r2SCAN predicts that ScZrN$_{2}$ (I4$_{1}$/amd) has a density of 5.83 g cm⁻³, a formation energy ΔE$_{cp}$ relative to the most competing phases of -5 meV per atom, a cohesive energy of 6.93 eV/atom and a density of states at the Fermi energy of 0.24 per eV per atom. r²SCAN+rVV10 predicts that Ca$_{4}$NiN$_{3}$ (Amm2) has a density of 2.96 g cm⁻³, a formation energy ΔE$_{cp}$ relative to the most competing phases of 62 meV per atom, a cohesive energy of 4.38 eV/atom and a density of states at the Fermi energy of 0.22 per eV per atom. r2SCAN gives Ni3RuAl4 (Im-3m) a density of 6.57 g cm⁻³, a formation energy ΔE$_{cp}$ relative to the most competing phases of 19 meV per atom, a cohesive energy of 5.04 eV/atom and a density of states at the Fermi energy of 0.45 per eV per atom. r2SCAN gives Sc$_{2}$(CN$_{2}$)$_{3}$ (C2/m) a density of 2.34 g cm⁻³, a formation energy ΔE$_{cp}$ relative to the most competing phases of 7 meV per atom and a cohesive energy of 6.28 eV/atom. r2SCAN predicts that K$_{2}$Mg(TeO$_{3}$)$_{2}$ (R$\bar{3}$m) has a density of 4.11 g cm⁻³, a formation energy ΔE$_{cp}$ relative to the most competing phases of 33 meV per atom and a cohesive energy of 4.00 eV/atom. PBEsol gives Ba6Pd2Si (P-62m) a density of 5.66 g cm⁻³ and a density of states at the Fermi energy of 0.99 per eV per atom. PBE gives SrInSn (P63mc) a density of 5.37 g cm⁻³, a formation energy ΔE$_{cp}$ relative to the most competing phases of 34 meV per atom, a cohesive energy of 2.84 eV/atom and a density of states at the Fermi energy of 0.28 per eV per atom. r2SCAN predicts that TaSiSb (P4/nmm) has a density of 10.05 g cm⁻³ and a density of states at the Fermi energy of 0.20 per eV per atom. r²SCAN+rVV10 gives HfTcRuSb (P4/nmm) a density of 12.64 g cm⁻³, a formation energy ΔE$_{cp}$ relative to the most competing phases of -18 meV per atom, a cohesive energy of 6.25 eV/atom and a density of states at the Fermi energy of 0.03 per eV per atom. r2SCAN predicts that NbPtSn (P6$_{3}$mc) has a density of 12.47 g cm⁻³, a cohesive energy of 5.51 eV/atom and a density of states at the Fermi energy of 0.79 per eV per atom. r²SCAN+rVV10 predicts that K$_{2}$S$_{2}$ (Immm) has a density of 1.85 g cm⁻³, a formation energy ΔE$_{cp}$ relative to the most competing phases of 25 meV per atom and a cohesive energy of 3.09 eV/atom. Experimentally, K2S2 (P-62m) has a density of 1.97 g/cm³. r²SCAN+rVV10 gives Rb$_{2}$NiF$_{6}$ (Fm$\bar{3}$m) a density of 4.00 g cm⁻³, a formation energy ΔE$_{cp}$ relative to the most competing phases of -113 meV per atom and a cohesive energy of 3.85 eV/atom. r2SCAN gives MgAuIn (P4$_{2}$/mmc) a density of 8.28 g cm⁻³, a formation energy ΔE$_{cp}$ relative to the most competing phases of 30 meV per atom, a cohesive energy of 2.94 eV/atom and a density of states at the Fermi energy of 0.39 per eV per atom. r²SCAN+rVV10 predicts that HgBN (Pma2) has a density of 7.61 g cm⁻³, a cohesive energy of 4.83 eV/atom and a density of states at the Fermi energy of 0.058 per eV per atom. r2SCAN gives Bi$_{2}$HgSn$_{2}$F$_{4}$ (P$\bar{3}$m1) a density of 7.37 g cm⁻³, a formation energy ΔE$_{cp}$ relative to the most competing phases of 228 meV per atom, a cohesive energy of 3.05 eV/atom and a density of states at the Fermi energy of 0.05 per eV per atom. r2SCAN gives Ni$_{2}$In$_{3}$ (P$\bar{3}$m1) a density of 8.72 g cm⁻³, a formation energy ΔE$_{cp}$ relative to the most competing phases of -21 meV per atom, a cohesive energy of 3.52 eV/atom and a density of states at the Fermi energy of 0.31 per eV per atom.